Formula	Space group	Case	Theory	Remark	Result
Ti<sub>9</sub>Al<sub>5</sub>N<sub>5</sub>	P3m1	-	r2SCAN+rVV10	-	atomic volume 12.8 Å3/atom
TaReO<sub>6</sub>	C2/m	-	r2SCAN+rVV10	-	net magnetic moment μ 0.00 Bohr magnetons per atom
CsTl<sub>2</sub>TaTe<sub>4</sub>	I-42m	-	r2SCAN+rVV10	-	volumetric mass density 6.57 g cm⁻³; crystal binding energy relative to isolated atoms 3.56 eV atom⁻¹
zinc-doped GaP with a dopant concentration of 10^18.3 cm⁻³, annealed at 625 °C after growth at 800 °C, an anion share of 0.5 and a hydrogen partial pressure of 10^−1.5 bar	-	-	VASP (PBEsol)	-	log₁₀ of the free-hole density n<sub>h</sub> in cm⁻³ 18.19; acceptor depth 0.0404 eV; dopant supersaturation -0.850 eV
Pb<sub>6</sub>BeI<sub>14</sub>	R3	no spin	rev-vdW-DF2	-	atomic volume 41.6 Å3/atom
Be4P6N12S	I-43m	-	DFT (r2SCAN)	-	tensile modulus 277 GPa
Zn2CO4	Pnma	-	G0W0 with the Bethe-Salpeter equation (from r2SCAN)	-	theoretical E<sub>g</sub>^opt (G0W0+BSE) 5.35 eV; energy of the lowest-lying direct excitonic state at the G₀W₀+BSE level 5.39 eV; theoretical exciton binding energy included in the optical gap 0.41 eV
SrBeF4	P21/c	-	r2SCAN+U, at the ground state's structure	-	estimated E<sub>CBM</sub> − E_5d for Eu²⁺ 0.67 eV
MgTiW<sub>3</sub>N<sub>6</sub>	P6<sub>3</sub>22	-	DFT (r2SCAN)	-	net magnetic moment μ 0.00 Bohr magnetons per atom
Li<sub>2</sub>MgZrO<sub>4</sub>	P2/c	-	r2SCAN+rVV10	-	volumetric mass density 4.03 g cm⁻³; ΔE vs. competing phases 45 meV/atom; crystal binding energy relative to isolated atoms 5.76 eV atom⁻¹
Ba<sub>2</sub>AgGe<sub>2</sub>	Cmcm	(010)-oriented surface	DFT (PBE)	-	work function Φ 1.92 eV
disodium thiosulfate (Na<sub>2</sub>S<sub>2</sub>O<sub>3</sub>)	Pnma	-	DFT (r2SCAN)	-	net magnetic moment μ 0.00 Bohr magnetons per atom
Cd<sub>4</sub>BeTe<sub>5</sub>	Imm2	-	hybrid DFT (HSE06)	-	theoretical direct band gap 1.78 eV
Sb<sub>2</sub>Te<sub>5</sub>O<sub>16</sub>F<sub>8</sub>	P-1	(001)-oriented surface	DD-RSH-CAM, with the vacuum from r2SCAN+rVV10	-	ionization energy (IE) calculated with the DD-RSH-CAM hybrid functional 13.01 eV; E<sub>vac</sub> − E<sub>CBM</sub> (DD-RSH-CAM) 7.74 eV
CaThSi3	Cmmm	-	r2SCAN+rVV10	-	net magnetic moment μ 0.00 Bohr magnetons per atom
ZrMoRu<sub>2</sub>As<sub>2</sub>	P2<sub>1</sub>/m	-	DFT (r2SCAN)	the magnetic order is undecided	net magnetic moment μ 0.00 Bohr magnetons per atom
2 nm of Sn-doped HfO<sub>2</sub> (isolated dopants) on an interfacial layer of SiO<sub>2</sub> 1.6 nm thick with a dipole of +0.3 V	-	-	HSE06 trap levels in multiphonon rate equations with Poisson's equation	-	log₁₀(ΔV<sub>th</sub>/mV) -0.677
BaNiP	P63/mmc	(10-12) surface, no spin	DFT (PBE)	-	surface energy 0.62 J/m²
Si: silicon with 2 O and 1 Si added, structure 8aa3a1	-	-	our DFT code (PBEsol)	-	energy change from the start -0.43 eV
cubic zinc(II) sulfide	-	-	DFT (r2SCAN)	-	net magnetic moment μ 0.00 Bohr magnetons per atom
AlGaAs<sub>2</sub> (1.6 µm, 1e15 cm⁻³ doping)	-	-	diode avalanche simulation with ionisation coefficients from HSE06-matched PBE bands and PBE phonons	-	BV 58.5 V
ZnTe, doped with 10^19.55 cm⁻³ P, grown at 1000 °C with anion share 0.45	-	-	VASP (PBEsol with hybrid band edges)	-	log₁₀ of the free-hole density n<sub>h</sub> in cm⁻³ 19.54; log₁₀ of the charge carried by compensating defects in e per cm³ 17.86; dopant supersaturation 0.184 eV
U<sub>2</sub>SiSb	C2/m	-	DFT (r2SCAN)	-	volumetric mass density 9.75 g cm⁻³; crystal binding energy relative to isolated atoms 5.03 eV atom⁻¹; total DOS at the Fermi energy 0.331 per eV per atom
KScO<sub>2</sub>	R-3m	-	DFT (r2SCAN)	-	high-frequency dielectric constant ε<sub>∞</sub> (r2SCAN) 3.60
NaBi<sub>5</sub>Re<sub>2</sub>O<sub>16</sub>	P-1	-	r2SCAN+rVV10	-	volumetric mass density 7.92 g cm⁻³; ΔE vs. competing phases 88 meV/atom; crystal binding energy relative to isolated atoms 4.63 eV atom⁻¹
LiLa<sub>2</sub>Ir<sub>3</sub>	R-3m	-	DFT (PBE)	-	net magnetic moment μ 0.00 Bohr magnetons per atom
GaSe with Cd impurities at 10^17.3 cm⁻³, grown at 800 °C under conditions corresponding to 1 on a scale from anion-poor (0) to anion-rich (1)	-	-	our DFT code (r2SCAN)	-	log₁₀ of the free-hole density n<sub>h</sub> in cm⁻³ 16.96; log₁₀ of the charge carried by compensating defects in e per cm³ 13.3; log10 of the solubility limit in cm⁻³ 17.68; dopant supersaturation -0.126 eV
Li2RuGe	F-43m	(110) surface	DFT (r2SCAN)	-	work function Φ 3.39 eV
L12 Pt<sub>3</sub>Al	-	(221)-oriented surface	DFT (PBE)	-	surface energy 1.78 J/m²
YCdSn	Pnma	-	DFT (PBEsol)	-	atomic volume 24.3 Å3/atom
Hf2Au	I4/mmm	(001) surface	r2SCAN+rVV10	-	surface energy 1.90 J/m²
Ba<sub>2</sub>CoNbO<sub>6</sub>	I4/mmm	-	DFT (r2SCAN)	-	net magnetic moment μ 0.00 Bohr magnetons per atom